BLYP gives Cs2HgSn3S8 (P212121) (remark: it relaxed far from the starting structure) a calculated direct gap E$_{g}$^dir of 1.65 eV. When it is measured, the band gap is 2.72 eV (orthorhombic).